compound  space group  case  functional  work function [eV]
monoclinic GeSSe  No. 11  ultrathin sheet, 2-layer-thick film  vdW-DF-cx  5.7